Calculated properties

Within r²SCAN, neutral Li(Zn) in Li4ZnN2 (R-3m) (28-site supercell, all Δμ = 0 relative to the elemental phases) is found to have a formation enthalpy of 1.5 eV.
Within r2SCAN+D3(BJ)-ATM, Pd substituting for Ge (site 1 of 2) in ZrTiGe2O8 (P2) (1 in 4) is found to have a computed largest energy gap near the Fermi level of 2.137 eV and a computed energy gap between occupied and unoccupied states of 2.137 eV.
CsRbAuCl (R3m) was studied in sX-LDA, where its computed energy gap equals 2.5 eV.
Within r2SCAN-L, Sr2SnPbH12 (R-3) is found to have an E_form of 0.0 eV per atom.
Nb(Zr) in Zr2Co3Si4 (P21/c) (1 out of 8) was studied in HSE06, where its ΔE_sub equals 0.6 eV.
Os2B3 (P63/mmc) was studied in r2SCAN+SOC, where its electronic DOS in a window of about ±0.2 eV centered on the Fermi energy equals 0.152 states/eV per atom.
the (001) Ru3Rh2CoAl6 surface (Immm) (18.8-Å-thick slab) was studied in r²SCAN, where its γ_surf equals 2.4 J/m².
HgP2 (P43212) was studied in HSE06, where its computed min. direct gap equals 2.018 eV.
Within rVV10, Re substituting for Ta (site 3 of 3) in TaSe2 (P-6m2) (1 in 12) is found to have an electronic DOS in a window of about ±0.4 eV centered on the Fermi energy of 0.640 states/eV per atom.
Y(Ba) in Rb2BaO2 (C2/m) (1 out of 7) was studied in r²SCAN (remark: doubtful), where its M_tot per cell equals 0.000 Bohr magnetons and its largest atomic spin magnetic moment equals 0.002 Bohr magnetons.
the (110) VGeO4 surface (I41md) (6.6-Å-thick slab) was studied in WC, where its valence band maximum below the vacuum level equals 5.5 eV.
Within r2SCAN+SOC, neutral Ga(Sb) in Ga4N2AsSb (P-4m2) (32-site supercell, all Δμ = 0 relative to the elemental phases) (remark: doubtful: it includes the strain energy of another functional's geometry) is found to have a formation enthalpy of -0.5 eV.
Ca4FeO5 (I4/m) was studied in MS-B86bl, where its largest atomic spin magnetic moment equals 3.634 Bohr magnetons.
Within HSE06, the (100) YAu surface (Cmcm) (5.5-Å-thick slab) is found to have a computed energy gap of 0.0 eV.
Within PBEsol, W2Ir3Co3 (Amm2) is found to have a M_tot per cell of 4.616 Bohr magnetons and a largest atomic spin magnetic moment of 0.501 Bohr magnetons.
Neutral Vac(N) (next to 6 V) in Zr4V2C3N3 (P3m1) (36 atoms/cell) was studied in HSE06, where its electronic DOS in a window of about ±0.4 eV centered on the Fermi energy equals 0.217 states/eV per atom, its spin polarisation of the electronic states near the Fermi level equals 13.12 %, its M_tot per cell equals 4.673 Bohr magnetons and its largest atomic spin magnetic moment equals 1.735 Bohr magnetons.
Neutral Zr(Hf) in Hf3Zr7Ga3Sb3 (P-62m) (32 atoms/cell) was studied in r2SCAN+D3(BJ)-ATM, where its electronic DOS in a window of about ±0.4 eV centered on the Fermi energy equals 0.544 states/eV per atom.
Within PBEsol+DMFT, the (100) SrMnSi surface (P4/nmm) (7.9-Å-thick slab) is found to have a largest long-lived d-shell local moment in the paramagnetic state of 2.360 Bohr magnetons and a largest instantaneous d-shell magnetic moment of 2.810 Bohr magnetons.
Within AM05, neutral Cu(i) in NiMoF6 (R-3) (32 atoms/cell) is found to have a computed largest energy gap near the Fermi level of 0.420 eV and a computed energy gap between occupied and unoccupied states of 0.000 eV.
Within PBEsol, O(N) (site 1 of 4) in Hf2Ti5N7 (R-3m) (doped with 14.3% oxygen) is found to have an electronic DOS in a window of about ±0.4 eV centered on the Fermi energy of 0.388 states/eV per atom.
The (100) surface of Pd2GeSi (P21) (14.8 Å film) was studied in BLYP, where its work function equals 4.1 eV.
the (11-20) MnCo3 surface (P-6m2) (6.1-Å-thick slab) was studied in PBEsol (remark: doubtful: the cells may differ in a second way, such as a distortion that only some of them made, so their differences needn't come from the stated change), where its γ_surf equals 3.3 J/m².
Ga(Zn) (12-fold site) in Hf3Zn3N (Fd-3m) (1 out of 12) was studied in vdW-DF-cx (remark: doubtful: it includes the strain energy of another functional's geometry), where its ΔE_sub equals -0.2 eV.
the (11-20) Na2TiTeO6 surface (R-3) (10.8-Å-thick slab) was studied in r²SCAN, where its valence band maximum below the vacuum level equals 7.1 eV.